Simulation summary

PET-OMat-S (machine-learned potential) gives InAg (Pmma, orthorhombic) a mixing energy relative to Ag and In in the P63/mmc structure of -15.97 meV/atom.